First-principles data

| formula | space group | case | functional | shear modulus (Hill average) [GPa] | Young's modulus (Hill average) [GPa] | elastic constant C11 [GPa] | elastic constant C12 [GPa] | elastic constant C13 [GPa] |
|---|---|---|---|---|---|---|---|---|
| O3-NaRhO2 | R-3m | +2% biaxial strain in the (0001) plane | DFT (PBEsol) | 70.52 | 175.9 | 272.7 | 73.49 | 62.09 |
| tetragonal TlInTe2 | I4/mcm | - | DFT (PBEsol) | 15.71 | 39.44 | 40.46 | 17.54 | 16.71 |